DFT results

According to HSE06 hybrid DFT, a defect pair of a substitutional zirconium impurity at the silicon site and a substitutional sulfur impurity at the oxygen site in α-quartz silicon dioxide (P3_221) (charge -1, spin 1/2, about C1 symmetry, nucleus: O with 2 Si at 1.62 Å, 3.3 Å from the atom with the most spin) has a ¹⁷O principal hyperfine coupling constant (smallest in magnitude) of -9.67 MHz, a ¹⁷O A-tensor eigenvalue of intermediate magnitude of -9.69 MHz, a ¹⁷O principal hyperfine coupling constant (largest in magnitude) of -11.6 MHz and a core-polarization contribution to the ¹⁷O isotropic hyperfine coupling constant of 0.16 MHz.

According to HSE06 hybrid DFT, C on O's site next to Sc on Hf's site in monoclinic HfO2 (P21/c) (charge +1, spin 1, on the O site with 3 Hf at a mean 2.08 Å, about C1 symmetry, nucleus: O with 1 C at 1.32 Å, 1 Sc at 2.19 Å and 2 Hf at 2.32 to 2.76 Å, 1.32 Å from the atom with the most spin) (remark: the ground state is unsure) has a ¹⁷O principal hyperfine coupling constant (smallest in magnitude) of 8.55 MHz, a ¹⁷O A-tensor eigenvalue of intermediate magnitude of -18.5 MHz, a ¹⁷O principal hyperfine coupling constant (largest in magnitude) of -32.3 MHz and a core-polarization contribution to the ¹⁷O isotropic hyperfine coupling constant of 17.8 MHz.

At the HSE06 hybrid DFT level, a defect pair of a gallium vacancy defect and a substitutional indium impurity at the gallium site in beta-gallium(III) oxide (charge -1, spin 1, on the Ga site with 4 O at a mean 1.84 Å and the Ga site with 6 O at a mean 2.00 Å, about Cs symmetry, nucleus: O with 2 Ga at 1.98 Å, with the most spin) shows a ¹⁷O principal hyperfine coupling constant (smallest in magnitude) of 43.2 MHz, a ¹⁷O A-tensor eigenvalue of intermediate magnitude of 44.3 MHz, a ¹⁷O principal hyperfine coupling constant (largest in magnitude) of -159 MHz and a core-polarization contribution to the ¹⁷O isotropic hyperfine coupling constant of 58.0 MHz.

At the HSE06 hybrid DFT level, Mg on Al's site next to a vacancy of O in theta-Al2O3 (C2/m) (charge 0, spin 1/2, on the O site with 3 Al at a mean 1.83 Å and the Al site with 6 O at a mean 1.93 Å, about C1 symmetry, nucleus: O with 3 Al at 1.74 to 1.89 Å, 1.74 Å from the atom with the most spin, the lower in isotropic coupling's size of 2 such) (remark: this charge is never the stable one) shows a ¹⁷O principal hyperfine coupling constant (smallest in magnitude) of -24.8 MHz, a ¹⁷O A-tensor eigenvalue of intermediate magnitude of -25.2 MHz, a ¹⁷O principal hyperfine coupling constant (largest in magnitude) of -43.5 MHz and a core-polarization contribution to the ¹⁷O isotropic hyperfine coupling constant of 4.36 MHz.

According to HSE06 hybrid DFT, a defect pair of a substitutional nitrogen impurity at the oxygen site and a substitutional boron impurity at the silicon site in hafnium orthosilicate (HfSiO4) (I4_1/amd) (charge +3, spin 1/2, about C1 symmetry, nucleus: O with 1 Si at 1.63 Å and 2 Hf at 2.10 to 2.39 Å, 2.81 Å from the atom with the most spin) has a ¹⁷O principal hyperfine coupling constant (smallest in magnitude) of -3.23 MHz, a ¹⁷O A-tensor eigenvalue of intermediate magnitude of -3.27 MHz, a ¹⁷O principal hyperfine coupling constant (largest in magnitude) of -10.4 MHz and a core-polarization contribution to the ¹⁷O isotropic hyperfine coupling constant of 1.66 MHz.

According to HSE06 hybrid DFT, Os on Zr's site in monoclinic ZrO2 (P21/c) (charge -3, spin 1/2, about C1 symmetry, nucleus: O with 1 Os at 2.01 Å and 3 Zr at 2.09 to 2.24 Å, 2.01 Å from the atom with the most spin) (remark: this charge is never the stable one) has a ¹⁷O principal hyperfine coupling constant (smallest in magnitude) of 6.10 MHz, a ¹⁷O A-tensor eigenvalue of intermediate magnitude of 8.77 MHz, a ¹⁷O principal hyperfine coupling constant (largest in magnitude) of -15.0 MHz and a core-polarization contribution to the ¹⁷O isotropic hyperfine coupling constant of 4.99 MHz.

At the HSE06 hybrid DFT level, a substitutional gold impurity at the tin site in rutile stannic oxide (P4_2/mnm) (charge 0, spin 1/2, about C2h symmetry, nucleus: O with 1 Au at 2.03 Å and 2 Sn at 2.07 to 2.10 Å, 2.03 Å from the atom with the most spin, mean of 2 alike) shows a ¹⁷O principal hyperfine coupling constant (smallest in magnitude) of -10.6 MHz, a ¹⁷O A-tensor eigenvalue of intermediate magnitude of -11.0 MHz, a ¹⁷O principal hyperfine coupling constant (largest in magnitude) of -27.5 MHz and a core-polarization contribution to the ¹⁷O isotropic hyperfine coupling constant of 4.08 MHz.

At the HSE06 hybrid DFT level, a substitutional copper impurity at the germanium site in tetragonal germania (charge +1, spin 2, about C2v symmetry, nucleus: O with 3 Ge at 1.87 to 1.90 Å, 4.34 Å from the atom with the most spin, mean of 2 alike) shows a ¹⁷O principal hyperfine coupling constant (smallest in magnitude) of -0.77 MHz, a ¹⁷O A-tensor eigenvalue of intermediate magnitude of -0.80 MHz, a ¹⁷O principal hyperfine coupling constant (largest in magnitude) of -3.32 MHz and a core-polarization contribution to the ¹⁷O isotropic hyperfine coupling constant of 0.62 MHz.

According to HSE06 hybrid DFT, a defect pair of a substitutional lanthanum impurity at the hafnium site and a substitutional carbon impurity at the oxygen site in HZO (HfZrO4) (Pc) (polar orthorhombic phase, Hf and Zr in alternate (001) planes, charge 0, spin 1/2, on the O site with 2 Hf and 2 Zr at a mean 2.19 Å, about C1 symmetry, nucleus: O with 1 C at 1.40 Å, 1 Hf at 2.30 Å and 2 Zr at 2.30 Å, 1.4 Å from the atom with the most spin) (remark: this charge is never the stable one) has a ¹⁷O principal hyperfine coupling constant (smallest in magnitude) of 7.04 MHz, a ¹⁷O A-tensor eigenvalue of intermediate magnitude of 8.38 MHz, a ¹⁷O principal hyperfine coupling constant (largest in magnitude) of -60.3 MHz and a core-polarization contribution to the ¹⁷O isotropic hyperfine coupling constant of 18.5 MHz.